Computed values

cubic MgSc2O4(2 1 0) slab [#227] by DFT-r2SCAN => surface energy 1.6 J/m2
cubic Ge3N4(1 1 0) slab [#220] by DFT-r2SCAN => surface energy 1.9 J/m2
CuZnGaS3 [C222], (001) surface by DFT-r2SCAN => surface energy 0.6 J/m2
CsCl-type SrTe [Pm-3m], (110) surface by r²SCAN+rVV10 => surface energy 0.5 J/m2
tetragonal Pr2NiO4(1 1 1) slab [#138] by r²SCAN+U => surface energy 1.2 J/m2
orthorhombic Ni2GaAs(0 1 2) slab [#31], spin polarisation off by DFT-r2SCAN => surface energy 1.3 J/m2
MnHfF6 [Fm-3m], (100) surface by DFT-r2SCAN => surface energy 0.3 J/m2
tetragonal Mn4NiIr2Ga(1 1 2) slab [#119] by DFT-r2SCAN => surface energy 2.0 J/m2